Computed values

Task: estimate the GGA-PBEsol result for Al4PAs3 in R3m.
Answer: elastic constant C13 40.08 GPa, elastic constant C33 146.9 GPa, elastic constant C44 36.01 GPa, Poisson's ratio (Hill average) 0.271, Vickers hardness (empirical estimate) 6.176 GPa and longitudinal speed of sound in a polycrystal 6.200 km/s